Computed values

La5Te7 [#12] / r2SCAN+rVV10, with independent particles / imaginary part of the film's refractive index at 193 nm: 2.00 / refractive index n of the film at 193 nm: 1.52 / film thickness required to reach an optical density of 3 at 193 nm: 54 nm